Relaxed structures from a DFT study of the etch step (*N)Si(OH)3 + H2O(g) → *NH + Si(OH)4(g) (H2O breaking the last Si-N back bond, with a neighbouring group of the surface as the proton's relay; once the site has reacted with 2 H2O) on amorphous Si3N4 with 4.3 NH2 and 4.3 NH per nm²

They can include metastable forms, forms that only their symmetry keeps from distorting, and reference structures, such as a clean host or a free molecule. Many lattices were held, and may come from another functional. Learned potentials proposed many of the starting structures, and made any amorphous part.

A slab (33 H, 45 N, 4 O and 31 Si atoms), relaxed in r2SCAN+rVV10 with the first 39 atoms held:
113
Lattice="10.7284 0 0 0.5929 10.8538 0 0 0 25" pbc="T T F"
H 2.188 4.547 6
H 5.754 2.33 6.18
H 10.494 4.261 6.169
H 3.997 7.335 6.398
H 6.981 8.052 6.418
H 3.483 2.948 6.589
H 6.258 10.457 6.727
H 5.228 4.859 6.786
Si 1.007 4.577 6.898
H 1.956 8.568 7.009
H 10.335 1.802 7.179
N 3.734 6.919 7.282
Si 5.192 1.868 7.478
N 3.711 2.662 7.536
N 8.811 6.255 7.483
H 2.967 10.382 7.474
N 5.474 0.144 7.553
H 8.732 0.884 7.606
H 11.187 8.916 7.608
N 0.959 6.191 7.706
Si 7.428 7.49 7.714
N 8.138 0.096 7.828
Si 4.791 5.75 7.882
Si 2.231 7.385 7.867
N 10.335 8.554 8.019
N 1.193 3.546 8.275
Si 10.277 6.88 8.401
N 3.258 10.443 8.433
Si 10.619 2.415 8.501
N 6.178 6.616 8.522
Si 6.697 0.455 8.707
N 6.376 2.136 8.839
Si 2.889 3.427 8.774
Si 9.291 9.658 8.783
Si 8.696 4.95 8.914
N 7.897 8.588 8.904
N 9.094 3.269 8.985
N 3.942 4.813 9.137
N 2.371 7.853 9.543
N 0.522 1.114 9.544
Si 2.246 0.793 9.629
Si 3.488 9.26 9.622
Si 7.489 3.025 9.846
N 9.812 5.959 9.783
N 7.279 4.737 9.901
N 4.978 8.619 9.997
Si 6.64 8.911 10.043
N 2.973 2.301 10.082
Si 6.434 6.198 10.216
N 7.101 10.525 10.341
N 9.643 10.502 10.326
Si 3.926 5.099 10.81
N 3.409 10.545 10.806
Si 10.529 0.245 10.899
N 2.293 5.441 11.11
Si 1.936 7.127 11.074
N 7.054 7.582 11.094
H 0.36 3.697 11.186
N 5.03 6.273 11.249
Si 10.026 5.747 11.449
N 7.73 2.417 11.461
Si 8.415 10.324 11.519
N 4.59 3.793 11.62
Si 4.7 7.93 11.61
N 0.956 9.663 11.639
Si 3.604 2.462 11.713
N 10.334 4.061 11.767
N 11.099 7.05 11.762
H 1.888 5.016 11.935
N 4.723 1.241 12.205
N 10.52 1.373 12.237
N 3.032 7.966 12.163
Si 9.342 2.701 12.292
Si 4.371 10.68 12.257
N 8.947 8.855 12.399
H 5.011 4.071 12.501
N 8.752 6.032 12.55
Si 10.622 8.555 12.451
Si 6.4 1.741 12.551
Si 7.909 7.498 12.56
N 5.272 9.259 12.573
N 7.37 0.372 12.906
N 2.349 2.644 12.948
Si 2.134 9.322 12.869
H 8.526 5.288 13.203
Si 1.254 1.313 13.301
N 2.949 10.771 13.322
H 0.447 4.465 13.482
H 5.745 9.093 13.458
H 3.256 5.836 13.565
H 7.852 10.655 13.733
N 6.141 2.796 13.866
N 8.955 3.146 13.917
N 0.853 8.762 13.902
O 3.555 5.017 13.983
N 6.985 7.595 14.026
H 6.805 3.481 14.187
Si 2.436 3.84 14.22
H 6.321 6.846 14.197
O 0.96 4.563 14.315
H 8.426 2.463 14.446
H 5.319 2.722 14.447
H 9.783 3.38 14.457
H 0.964 8.025 14.587
H 10.438 0.856 14.923
N 0.578 1.385 14.904
H 7.553 7.708 14.859
H 1.217 0.939 15.557
O 2.865 3.135 15.613
H 0.338 2.726 16.229
H 2.21 3.22 16.338
H 0.29 4.196 16.642
O 0.502 3.323 16.992

A slab (33 H, 45 N, 4 O and 31 Si atoms), relaxed in r2SCAN+rVV10 with the first 39 atoms held:
113
Lattice="10.7284 0 0 0.5929 10.8538 0 0 0 25" pbc="T T F"
H 2.188 4.547 6
H 5.754 2.33 6.18
H 10.494 4.261 6.169
H 3.997 7.335 6.398
H 6.981 8.052 6.418
H 3.483 2.948 6.589
H 6.258 10.457 6.727
H 5.228 4.859 6.786
Si 1.007 4.577 6.898
H 1.956 8.568 7.009
H 10.335 1.802 7.179
N 3.734 6.919 7.282
Si 5.192 1.868 7.478
N 3.711 2.662 7.536
N 8.811 6.255 7.483
H 2.967 10.382 7.474
N 5.474 0.144 7.553
H 8.732 0.884 7.606
H 11.187 8.916 7.608
N 0.959 6.191 7.706
Si 7.428 7.49 7.714
N 8.138 0.096 7.828
Si 4.791 5.75 7.882
Si 2.231 7.385 7.867
N 10.335 8.554 8.019
N 1.193 3.546 8.275
Si 10.277 6.88 8.401
N 3.258 10.443 8.433
Si 10.619 2.415 8.501
N 6.178 6.616 8.522
Si 6.697 0.455 8.707
N 6.376 2.136 8.839
Si 2.889 3.427 8.774
Si 9.291 9.658 8.783
Si 8.696 4.95 8.914
N 7.897 8.588 8.904
N 9.094 3.269 8.985
N 3.942 4.813 9.137
N 2.371 7.853 9.543
N 0.526 1.108 9.532
Si 2.257 0.8 9.627
Si 3.484 9.261 9.624
Si 7.497 3.025 9.837
N 9.818 5.952 9.778
N 7.28 4.737 9.905
N 4.976 8.622 9.998
Si 6.638 8.912 10.039
N 2.977 2.309 10.089
Si 6.431 6.198 10.213
N 7.098 10.526 10.339
N 9.636 10.492 10.323
Si 3.908 5.108 10.816
N 3.408 10.551 10.809
Si 10.53 0.224 10.868
N 2.288 5.444 11.15
Si 1.937 7.121 11.071
N 7.055 7.582 11.089
H 0.394 3.697 11.188
N 5.033 6.273 11.247
Si 10.054 5.732 11.444
N 7.746 2.421 11.451
Si 8.406 10.324 11.519
Si 4.699 7.93 11.608
N 0.957 9.654 11.624
N 4.541 3.826 11.703
N 10.328 4.039 11.727
N 11.091 7.065 11.742
Si 3.565 2.475 11.75
H 2.022 5.166 12.105
N 3.034 7.971 12.149
N 4.722 1.256 12.197
N 10.52 1.339 12.211
Si 9.368 2.684 12.271
Si 4.378 10.69 12.259
Si 10.618 8.557 12.439
N 8.944 8.859 12.406
Si 6.406 1.759 12.536
Si 7.911 7.5 12.549
H 4.779 4.179 12.628
N 8.785 6.041 12.558
N 5.272 9.262 12.573
Si 2.137 9.304 12.847
N 7.359 0.378 12.896
N 2.298 2.629 12.954
H 8.349 5.251 13.013
Si 1.282 1.291 13.201
H 0.728 4.461 13.32
N 2.934 10.749 13.325
H 5.748 9.106 13.457
H 7.869 10.685 13.742
H 6.498 3.778 13.764
N 6.287 2.798 13.9
O 1.396 4.863 13.901
N 0.851 8.769 13.901
N 9.118 2.987 13.967
H 3.404 5.718 14.039
N 6.971 7.565 14.008
H 6.25 6.86 14.137
H 8.19 2.785 14.349
H 9.441 3.895 14.285
H 5.38 2.727 14.385
Si 2.602 3.704 14.442
O 3.798 4.893 14.352
H 0.975 7.985 14.533
H 10.309 1.809 14.745
N 0.485 1.28 14.854
H 7.53 7.601 14.853
O 3.72 2.519 15.046
H 0.304 0.303 15.098
H 1.044 1.774 15.571
O 1.712 3.482 15.894
H 1.014 4.145 15.917
H 3.868 2.667 15.985

A slab (33 H, 45 N, 4 O and 31 Si atoms), relaxed in r2SCAN+rVV10 with the first 39 atoms held:
113
Lattice="10.7284 0 0 0.5929 10.8538 0 0 0 25" pbc="T T F"
H 2.188 4.547 6
H 5.754 2.33 6.18
H 10.494 4.261 6.169
H 3.997 7.335 6.398
H 6.981 8.052 6.418
H 3.483 2.948 6.589
H 6.258 10.457 6.727
H 5.228 4.859 6.786
Si 1.007 4.577 6.898
H 1.956 8.568 7.009
H 10.335 1.802 7.179
N 3.734 6.919 7.282
Si 5.192 1.868 7.478
N 3.711 2.662 7.536
N 8.811 6.255 7.483
H 2.967 10.382 7.474
N 5.474 0.144 7.553
H 8.732 0.884 7.606
H 11.187 8.916 7.608
N 0.959 6.191 7.706
Si 7.428 7.49 7.714
N 8.138 0.096 7.828
Si 4.791 5.75 7.882
Si 2.231 7.385 7.867
N 10.335 8.554 8.019
N 1.193 3.546 8.275
Si 10.277 6.88 8.401
N 3.258 10.443 8.433
Si 10.619 2.415 8.501
N 6.178 6.616 8.522
Si 6.697 0.455 8.707
N 6.376 2.136 8.839
Si 2.889 3.427 8.774
Si 9.291 9.658 8.783
Si 8.696 4.95 8.914
N 7.897 8.588 8.904
N 9.094 3.269 8.985
N 3.942 4.813 9.137
N 2.371 7.853 9.543
Si 2.263 0.805 9.627
N 0.529 1.121 9.56
Si 3.475 9.267 9.625
Si 7.492 3.027 9.842
N 9.817 5.959 9.784
N 7.282 4.741 9.911
N 3.039 2.287 10.039
N 4.973 8.635 9.985
Si 6.634 8.922 10.03
Si 6.423 6.199 10.208
N 7.1 10.53 10.343
N 9.637 10.484 10.323
Si 3.91 5.1 10.814
N 3.391 10.548 10.82
Si 10.525 0.214 10.883
N 2.287 5.435 11.144
Si 1.931 7.117 11.076
N 7.017 7.597 11.1
N 5.021 6.276 11.23
H 0.405 3.656 11.257
N 7.719 2.427 11.468
Si 10.052 5.705 11.452
Si 8.411 10.316 11.522
Si 4.724 7.939 11.591
N 0.956 9.631 11.625
Si 3.562 2.467 11.718
N 4.557 3.818 11.688
N 10.292 4.012 11.708
N 11.097 7.032 11.78
H 1.951 5.049 12.026
N 4.719 1.25 12.212
N 3.04 7.963 12.163
N 10.46 1.294 12.253
Si 9.354 2.671 12.28
Si 4.354 10.695 12.272
N 8.945 8.843 12.402
Si 6.389 1.738 12.535
Si 7.898 7.497 12.548
Si 10.619 8.537 12.455
H 4.838 4.158 12.6
N 8.771 6.034 12.557
N 5.255 9.269 12.581
N 2.264 2.592 12.767
N 7.358 0.37 12.903
H 8.248 5.237 12.895
Si 2.126 9.312 12.867
Si 1.292 1.325 13.148
H 5.773 9.132 13.443
N 2.92 10.75 13.36
H 3.473 6.794 13.561
H 1.962 3.747 13.695
H 7.871 10.668 13.744
N 6.227 2.772 13.927
H 6.56 3.725 13.866
N 0.847 8.762 13.91
N 9.119 3.014 13.982
N 6.947 7.554 13.999
H 6.099 6.996 14.072
H 9.358 3.97 14.227
O 3.863 6.166 14.217
H 8.244 2.733 14.419
H 5.311 2.773 14.363
O 1.675 4.495 14.382
H 0.983 8.037 14.608
H 10.442 2.145 14.718
N 0.61 1.577 14.848
H 7.483 7.445 14.851
Si 2.813 5.331 15.143
H 0.395 0.675 15.271
H 1.268 2.092 15.432
O 3.725 4.265 16.005
O 2.077 6.441 16.114
H 4.467 4.643 16.484
H 1.318 6.107 16.599

A slab (33 H, 45 N, 4 O and 31 Si atoms), relaxed in r2SCAN+rVV10 with the first 39 atoms held:
113
Lattice="10.7284 0 0 0.5929 10.8538 0 0 0 25" pbc="T T F"
H 2.188 4.547 6
H 5.754 2.33 6.18
H 10.494 4.261 6.169
H 3.997 7.335 6.398
H 6.981 8.052 6.418
H 3.483 2.948 6.589
H 6.258 10.457 6.727
H 5.228 4.859 6.786
Si 1.007 4.577 6.898
H 1.956 8.568 7.009
H 10.335 1.802 7.179
N 3.734 6.919 7.282
Si 5.192 1.868 7.478
N 3.711 2.662 7.536
N 8.811 6.255 7.483
H 2.967 10.382 7.474
N 5.474 0.144 7.553
H 8.732 0.884 7.606
H 11.187 8.916 7.608
N 0.959 6.191 7.706
Si 7.428 7.49 7.714
N 8.138 0.096 7.828
Si 4.791 5.75 7.882
Si 2.231 7.385 7.867
N 10.335 8.554 8.019
N 1.193 3.546 8.275
Si 10.277 6.88 8.401
N 3.258 10.443 8.433
Si 10.619 2.415 8.501
N 6.178 6.616 8.522
Si 6.697 0.455 8.707
N 6.376 2.136 8.839
Si 2.889 3.427 8.774
Si 9.291 9.658 8.783
Si 8.696 4.95 8.914
N 7.897 8.588 8.904
N 9.094 3.269 8.985
N 3.942 4.813 9.137
N 2.371 7.853 9.543
Si 2.262 0.805 9.627
N 0.528 1.121 9.559
Si 3.475 9.267 9.626
Si 7.492 3.026 9.841
N 9.815 5.96 9.784
N 7.281 4.74 9.908
N 3.037 2.288 10.041
N 4.972 8.634 9.987
Si 6.634 8.921 10.03
Si 6.424 6.198 10.209
N 7.1 10.529 10.342
N 9.637 10.485 10.322
Si 3.909 5.099 10.813
N 3.391 10.548 10.821
Si 10.525 0.216 10.884
N 2.285 5.434 11.14
Si 1.932 7.116 11.075
N 7.016 7.597 11.101
H 0.399 3.655 11.243
N 5.022 6.274 11.234
N 7.718 2.425 11.467
Si 10.053 5.705 11.452
Si 8.411 10.317 11.521
Si 4.723 7.938 11.592
N 0.957 9.632 11.626
Si 3.556 2.467 11.723
N 4.553 3.817 11.69
N 10.291 4.011 11.702
N 11.097 7.034 11.773
H 1.948 5.051 12.023
N 4.716 1.248 12.213
N 3.041 7.958 12.167
N 10.459 1.295 12.254
Si 9.353 2.675 12.281
Si 4.351 10.693 12.274
N 8.943 8.845 12.398
Si 6.389 1.735 12.529
Si 7.9 7.496 12.547
Si 10.617 8.538 12.451
H 4.831 4.164 12.6
N 8.772 6.037 12.554
N 5.254 9.267 12.583
N 2.265 2.589 12.781
N 7.358 0.37 12.902
H 8.287 5.242 12.947
Si 2.123 9.306 12.87
Si 1.289 1.322 13.152
H 5.779 9.133 13.441
N 2.918 10.745 13.364
H 3.484 6.739 13.572
H 1.892 3.784 13.673
H 7.875 10.67 13.744
N 6.221 2.767 13.926
H 6.544 3.723 13.854
N 0.841 8.757 13.911
N 9.117 3.024 13.979
N 6.952 7.554 14.001
H 6.114 6.983 14.07
H 9.408 3.958 14.249
O 3.826 6.107 14.249
H 5.288 2.76 14.326
O 1.57 4.536 14.325
H 8.244 2.759 14.428
H 0.953 8.016 14.597
H 10.433 2.129 14.724
H 7.496 7.438 14.848
N 0.593 1.553 14.851
Si 2.679 5.35 15.144
H 0.359 0.644 15.249
H 1.246 2.044 15.459
O 1.806 6.441 16.016
O 3.532 4.35 16.137
H 4.473 4.527 16.198
H 2.315 6.958 16.644

A slab (33 H, 45 N, 4 O and 31 Si atoms), relaxed in r2SCAN+rVV10 with the first 39 atoms held:
113
Lattice="10.7284 0 0 0.5929 10.8538 0 0 0 25" pbc="T T F"
H 2.188 4.547 6
H 5.754 2.33 6.18
H 10.494 4.261 6.169
H 3.997 7.335 6.398
H 6.981 8.052 6.418
H 3.483 2.948 6.589
H 6.258 10.457 6.727
H 5.228 4.859 6.786
Si 1.007 4.577 6.898
H 1.956 8.568 7.009
H 10.335 1.802 7.179
N 3.734 6.919 7.282
Si 5.192 1.868 7.478
N 3.711 2.662 7.536
N 8.811 6.255 7.483
H 2.967 10.382 7.474
N 5.474 0.144 7.553
H 8.732 0.884 7.606
H 11.187 8.916 7.608
N 0.959 6.191 7.706
Si 7.428 7.49 7.714
N 8.138 0.096 7.828
Si 4.791 5.75 7.882
Si 2.231 7.385 7.867
N 10.335 8.554 8.019
N 1.193 3.546 8.275
Si 10.277 6.88 8.401
N 3.258 10.443 8.433
Si 10.619 2.415 8.501
N 6.178 6.616 8.522
Si 6.697 0.455 8.707
N 6.376 2.136 8.839
Si 2.889 3.427 8.774
Si 9.291 9.658 8.783
Si 8.696 4.95 8.914
N 7.897 8.588 8.904
N 9.094 3.269 8.985
N 3.942 4.813 9.137
N 2.371 7.853 9.543
Si 2.243 0.79 9.627
N 0.521 1.119 9.557
Si 3.483 9.262 9.626
Si 7.495 3.024 9.841
N 9.806 5.962 9.782
N 7.276 4.734 9.898
N 4.978 8.629 9.988
Si 6.641 8.917 10.038
N 2.99 2.291 10.058
Si 6.435 6.195 10.212
N 7.105 10.528 10.343
N 9.646 10.496 10.324
Si 3.916 5.105 10.817
N 3.402 10.551 10.814
Si 10.53 0.229 10.905
N 2.291 5.434 11.135
Si 1.936 7.118 11.069
N 7.032 7.59 11.1
H 0.372 3.681 11.151
N 5.033 6.269 11.235
N 7.723 2.413 11.46
Si 10.046 5.72 11.451
Si 8.422 10.315 11.52
Si 4.727 7.93 11.594
N 0.96 9.646 11.642
Si 3.606 2.436 11.674
N 4.543 3.809 11.678
N 10.319 4.03 11.7
N 11.099 7.046 11.739
H 1.97 5.099 12.042
N 4.729 1.235 12.208
N 3.043 7.962 12.157
N 10.494 1.334 12.259
Si 9.363 2.704 12.285
Si 4.351 10.674 12.276
Si 10.619 8.535 12.443
N 8.947 8.845 12.386
Si 6.411 1.724 12.526
H 5.034 4.052 12.53
N 8.759 6.027 12.542
Si 7.906 7.488 12.557
N 5.27 9.259 12.576
N 7.374 0.362 12.915
N 2.317 2.549 12.851
Si 2.125 9.301 12.884
H 8.551 5.304 13.223
Si 1.221 1.282 13.308
H 5.778 9.107 13.444
N 2.937 10.732 13.358
H 3.471 6.904 13.619
H 2.837 2.765 13.715
H 1.469 4.187 13.719
H 7.839 10.62 13.722
N 6.167 2.825 13.868
N 9.003 3.173 13.918
N 0.843 8.728 13.9
N 6.98 7.598 14.018
H 7.004 3.356 14.106
H 6.171 6.991 14.138
O 1.517 5.008 14.243
O 3.875 6.35 14.33
H 9.858 3.502 14.365
H 8.666 2.411 14.495
H 0.937 7.997 14.595
H 5.854 2.326 14.697
H 4.581 3.791 14.661
N 0.669 1.61 14.9
H 7.541 7.557 14.861
Si 2.905 5.258 15.056
H 10.578 1.081 15.175
O 3.77 3.872 15.198
H 1.372 1.5 15.623
O 2.412 5.777 16.52
H 3.077 6.182 17.08

A slab (33 H, 45 N, 4 O and 31 Si atoms), relaxed in r2SCAN+rVV10 with the first 39 atoms held:
113
Lattice="10.7284 0 0 0.5929 10.8538 0 0 0 25" pbc="T T F"
H 2.188 4.547 6
H 5.754 2.33 6.18
H 10.494 4.261 6.169
H 3.997 7.335 6.398
H 6.981 8.052 6.418
H 3.483 2.948 6.589
H 6.258 10.457 6.727
H 5.228 4.859 6.786
Si 1.007 4.577 6.898
H 1.956 8.568 7.009
H 10.335 1.802 7.179
N 3.734 6.919 7.282
Si 5.192 1.868 7.478
N 3.711 2.662 7.536
N 8.811 6.255 7.483
H 2.967 10.382 7.474
N 5.474 0.144 7.553
H 8.732 0.884 7.606
H 11.187 8.916 7.608
N 0.959 6.191 7.706
Si 7.428 7.49 7.714
N 8.138 0.096 7.828
Si 4.791 5.75 7.882
Si 2.231 7.385 7.867
N 10.335 8.554 8.019
N 1.193 3.546 8.275
Si 10.277 6.88 8.401
N 3.258 10.443 8.433
Si 10.619 2.415 8.501
N 6.178 6.616 8.522
Si 6.697 0.455 8.707
N 6.376 2.136 8.839
Si 2.889 3.427 8.774
Si 9.291 9.658 8.783
Si 8.696 4.95 8.914
N 7.897 8.588 8.904
N 9.094 3.269 8.985
N 3.942 4.813 9.137
N 2.371 7.853 9.543
N 0.527 1.12 9.546
Si 2.249 0.792 9.628
Si 3.488 9.26 9.623
Si 7.487 3.027 9.847
N 9.808 5.962 9.783
N 7.279 4.739 9.9
N 4.977 8.618 9.996
Si 6.64 8.914 10.044
N 2.98 2.299 10.078
Si 6.437 6.203 10.222
N 7.103 10.528 10.338
N 9.647 10.515 10.316
Si 3.928 5.096 10.808
N 3.407 10.544 10.809
Si 10.53 0.25 10.897
N 2.295 5.436 11.107
Si 1.934 7.12 11.071
N 7.041 7.593 11.11
H 0.334 3.7 11.171
N 5.03 6.267 11.25
N 7.721 2.423 11.466
Si 10.007 5.753 11.451
Si 8.421 10.329 11.509
N 4.588 3.791 11.628
Si 4.709 7.926 11.612
N 0.96 9.665 11.634
Si 3.604 2.455 11.708
N 10.318 4.064 11.765
N 11.098 7.044 11.762
H 1.864 4.991 11.906
N 4.719 1.234 12.202
N 10.512 1.377 12.237
N 3.032 7.957 12.16
Si 9.33 2.703 12.303
Si 4.367 10.675 12.262
Si 10.627 8.557 12.441
N 8.962 8.865 12.367
H 5.019 4.071 12.501
N 8.724 6.038 12.542
Si 6.399 1.735 12.554
Si 7.913 7.524 12.577
N 5.259 9.254 12.583
N 7.37 0.369 12.895
N 2.336 2.642 12.922
Si 2.136 9.314 12.863
H 8.52 5.313 13.224
Si 1.248 1.305 13.298
N 2.94 10.766 13.327
H 0.417 4.413 13.402
H 5.769 9.075 13.447
H 3.193 5.858 13.564
H 7.898 10.675 13.742
N 6.13 2.735 13.911
N 8.949 3.163 13.915
N 0.857 8.751 13.897
O 3.481 5.044 14.003
N 7.077 7.715 14.071
H 6.636 3.564 14.183
Si 2.38 3.829 14.199
O 0.892 4.502 14.264
H 5.254 2.654 14.409
H 8.315 2.609 14.475
H 9.681 3.586 14.474
H 6.603 6.913 14.49
H 0.966 7.997 14.564
H 7.662 8.139 14.782
N 0.738 1.396 14.952
H 4.944 5.227 14.987
H 10.53 1.749 15.106
H 0.814 0.481 15.384
O 5.836 5.356 15.371
O 2.864 3.212 15.624
H 2.295 2.447 15.826
H 5.718 5.243 16.319

A slab (33 H, 45 N, 4 O and 31 Si atoms), relaxed in r2SCAN+rVV10 with the first 39 atoms held:
113
Lattice="10.7284 0 0 0.5929 10.8538 0 0 0 25" pbc="T T F"
H 2.188 4.547 6
H 5.754 2.33 6.18
H 10.494 4.261 6.169
H 3.997 7.335 6.398
H 6.981 8.052 6.418
H 3.483 2.948 6.589
H 6.258 10.457 6.727
H 5.228 4.859 6.786
Si 1.007 4.577 6.898
H 1.956 8.568 7.009
H 10.335 1.802 7.179
N 3.734 6.919 7.282
Si 5.192 1.868 7.478
N 3.711 2.662 7.536
N 8.811 6.255 7.483
H 2.967 10.382 7.474
N 5.474 0.144 7.553
H 8.732 0.884 7.606
H 11.187 8.916 7.608
N 0.959 6.191 7.706
Si 7.428 7.49 7.714
N 8.138 0.096 7.828
Si 4.791 5.75 7.882
Si 2.231 7.385 7.867
N 10.335 8.554 8.019
N 1.193 3.546 8.275
Si 10.277 6.88 8.401
N 3.258 10.443 8.433
Si 10.619 2.415 8.501
N 6.178 6.616 8.522
Si 6.697 0.455 8.707
N 6.376 2.136 8.839
Si 2.889 3.427 8.774
Si 9.291 9.658 8.783
Si 8.696 4.95 8.914
N 7.897 8.588 8.904
N 9.094 3.269 8.985
N 3.942 4.813 9.137
N 2.371 7.853 9.543
N 0.519 1.112 9.543
Si 2.241 0.794 9.623
Si 3.487 9.261 9.627
Si 7.49 3.026 9.844
N 9.812 5.958 9.783
N 7.277 4.736 9.893
N 4.978 8.629 10.016
Si 6.646 8.908 10.047
N 2.972 2.301 10.076
Si 6.441 6.2 10.219
N 7.103 10.525 10.341
N 9.645 10.495 10.328
Si 3.925 5.105 10.807
N 3.39 10.55 10.81
Si 10.529 0.24 10.9
N 2.292 5.442 11.114
Si 1.93 7.127 11.078
N 7.068 7.58 11.088
H 0.361 3.699 11.208
N 5.035 6.271 11.248
N 7.728 2.419 11.461
Si 10.011 5.748 11.45
Si 8.415 10.324 11.522
N 4.584 3.798 11.63
Si 4.709 7.924 11.624
Si 3.595 2.463 11.703
N 0.954 9.66 11.653
N 10.326 4.062 11.777
N 11.09 7.049 11.773
H 1.904 5.03 11.954
N 4.718 1.245 12.178
N 10.52 1.371 12.234
N 3.035 7.959 12.167
Si 4.375 10.679 12.241
Si 9.338 2.694 12.298
N 8.935 8.859 12.411
Si 6.392 1.732 12.544
H 4.968 4.117 12.512
N 8.709 6.013 12.525
Si 10.612 8.556 12.468
Si 7.896 7.498 12.579
N 5.286 9.262 12.57
N 7.378 0.384 12.904
N 2.339 2.628 12.928
Si 2.136 9.306 12.874
Si 1.254 1.294 13.298
H 8.574 5.32 13.254
N 2.961 10.752 13.34
H 0.46 4.412 13.431
H 5.559 9.138 13.538
H 3.286 5.807 13.673
H 7.812 10.666 13.724
N 6.136 2.7 13.945
N 8.954 3.124 13.929
N 0.859 8.754 13.914
O 3.558 4.957 14.041
N 7.003 7.523 14.042
H 6.788 3.427 14.202
Si 2.417 3.798 14.232
H 5.2 2.907 14.264
O 0.928 4.483 14.297
H 8.465 2.444 14.496
H 9.703 3.558 14.46
H 6.67 6.668 14.463
H 0.958 8.019 14.602
H 7.141 8.239 14.739
N 0.745 1.345 14.955
H 4.021 0.074 15.052
H 10.571 1.764 15.14
H 5.331 0.848 15.196
O 5.559 10.806 15.229
H 0.746 0.407 15.345
O 2.859 3.106 15.633
H 2.253 2.361 15.808

A slab (33 H, 45 N, 4 O and 31 Si atoms), relaxed in r2SCAN+rVV10 with the first 39 atoms held:
113
Lattice="10.7284 0 0 0.5929 10.8538 0 0 0 25" pbc="T T F"
H 2.188 4.547 6
H 5.754 2.33 6.18
H 10.494 4.261 6.169
H 3.997 7.335 6.398
H 6.981 8.052 6.418
H 3.483 2.948 6.589
H 6.258 10.457 6.727
H 5.228 4.859 6.786
Si 1.007 4.577 6.898
H 1.956 8.568 7.009
H 10.335 1.802 7.179
N 3.734 6.919 7.282
Si 5.192 1.868 7.478
N 3.711 2.662 7.536
N 8.811 6.255 7.483
H 2.967 10.382 7.474
N 5.474 0.144 7.553
H 8.732 0.884 7.606
H 11.187 8.916 7.608
N 0.959 6.191 7.706
Si 7.428 7.49 7.714
N 8.138 0.096 7.828
Si 4.791 5.75 7.882
Si 2.231 7.385 7.867
N 10.335 8.554 8.019
N 1.193 3.546 8.275
Si 10.277 6.88 8.401
N 3.258 10.443 8.433
Si 10.619 2.415 8.501
N 6.178 6.616 8.522
Si 6.697 0.455 8.707
N 6.376 2.136 8.839
Si 2.889 3.427 8.774
Si 9.291 9.658 8.783
Si 8.696 4.95 8.914
N 7.897 8.588 8.904
N 9.094 3.269 8.985
N 3.942 4.813 9.137
N 2.371 7.853 9.543
N 0.528 1.115 9.54
Si 2.251 0.793 9.629
Si 3.49 9.259 9.625
Si 7.493 3.024 9.84
N 9.801 5.976 9.783
N 7.276 4.736 9.898
N 4.978 8.617 9.998
Si 6.64 8.912 10.044
N 2.974 2.304 10.09
Si 6.435 6.199 10.22
N 7.099 10.529 10.34
N 9.645 10.507 10.312
Si 3.915 5.098 10.811
N 3.416 10.55 10.812
Si 10.527 0.241 10.883
H 0.313 3.701 11.044
N 2.287 5.438 11.109
Si 1.933 7.119 11.071
N 7.034 7.591 11.114
N 5.026 6.263 11.245
N 7.738 2.407 11.446
Si 10.021 5.738 11.449
Si 8.421 10.33 11.508
Si 4.714 7.923 11.614
N 0.966 9.664 11.631
Si 3.585 2.452 11.729
N 4.543 3.802 11.666
N 10.322 4.051 11.672
H 1.808 4.931 11.843
N 11.102 7.041 11.769
N 4.718 1.25 12.243
N 10.495 1.365 12.218
N 3.035 7.959 12.156
Si 9.358 2.731 12.262
Si 4.374 10.677 12.267
Si 10.629 8.555 12.436
N 8.966 8.864 12.36
Si 6.422 1.746 12.545
H 5.043 4.073 12.503
N 8.733 6.031 12.536
Si 7.924 7.516 12.571
N 5.258 9.254 12.589
N 7.371 0.367 12.898
N 2.294 2.623 12.947
Si 2.141 9.31 12.862
H 8.558 5.313 13.233
Si 1.203 1.279 13.273
N 2.941 10.768 13.333
H 5.8 9.078 13.435
H 2.867 5.824 13.532
H 7.866 10.659 13.733
N 6.235 2.814 13.855
N 9.026 3.249 13.866
N 0.855 8.76 13.894
H 6.81 3.631 13.996
O 3.267 5.105 14.039
N 7.098 7.726 14.069
Si 2.527 3.671 14.31
H 9.82 3.675 14.332
H 5.365 2.875 14.368
H 8.452 2.71 14.498
H 6.6 6.943 14.492
H 0.958 8.023 14.58
H 7.699 8.129 14.778
H 10.29 1.217 14.918
N 0.568 1.335 14.898
H 4.801 5.398 14.913
O 1.121 3.988 15.068
O 3.619 2.98 15.344
H 0.756 3.105 15.326
O 5.675 5.493 15.339
H 3.579 2.019 15.372
H 0.982 0.62 15.487
H 5.62 4.936 16.121
